Calculated properties

## RbMgCl3 in P63/mmc, No. 194
r2SCAN+rVV10 results
average phonon frequency of the Rb atoms: 59 cm^-1
average phonon frequency of the Mg atoms: 252 cm^-1
average phonon frequency of the Cl atoms: 154 cm^-1

## CaVO2 in R-3m, No. 166
r2SCAN+U results
average phonon frequency of the Ca atoms: 261 cm^-1
average phonon frequency of the V atoms: 244 cm^-1
average phonon frequency of the O atoms: 407 cm^-1